IrZn5 in Cmmm / r2SCAN / volume-normalized absorption cross section of a small nanosphere in water (400–700 nm) 17 μm²/μm³ / volume-normalized absorption cross section of a small nanosphere in water (700–1350 nm) 4.1 μm²/μm³
La3Au4Ge4 in C2/m / r2SCAN / volume-normalized absorption cross section of a small nanosphere in water (400–700 nm) 15 μm²/μm³ / volume-normalized absorption cross section of a small nanosphere in water (700–1350 nm) 6.0 μm²/μm³
MgZn2-type NdOs2 / r2SCAN / volume-normalized absorption cross section of a small nanosphere in water (400–700 nm) 11 μm²/μm³ / volume-normalized absorption cross section of a small nanosphere in water (700–1350 nm) 3.3 μm²/μm³
monoclinic NbPd4Au in C2/m / r2SCAN / volume-normalized absorption cross section of a small nanosphere in water (400–700 nm) 9.9 μm²/μm³ / volume-normalized absorption cross section of a small nanosphere in water (700–1350 nm) 3.6 μm²/μm³
orthorhombic CoNi3P2 in Ibam / r2SCAN / volume-normalized absorption cross section of a small nanosphere in water (400–700 nm) 16 μm²/μm³ / volume-normalized absorption cross section of a small nanosphere in water (700–1350 nm) 5.9 μm²/μm³
EuGa in C2/m / r2SCAN / volume-normalized absorption cross section of a small nanosphere in water (400–700 nm) 21 μm²/μm³ / volume-normalized absorption cross section of a small nanosphere in water (700–1350 nm) 5.8 μm²/μm³
C15 ScIr2 in Fd-3m / r2SCAN / volume-normalized absorption cross section of a small nanosphere in water (400–700 nm) 8.0 μm²/μm³ / volume-normalized absorption cross section of a small nanosphere in water (700–1350 nm) 2.9 μm²/μm³
tetragonal Ti2V2Co in I4/mmm / r2SCAN / volume-normalized absorption cross section of a small nanosphere in water (400–700 nm) 12 μm²/μm³ / volume-normalized absorption cross section of a small nanosphere in water (700–1350 nm) 4.3 μm²/μm³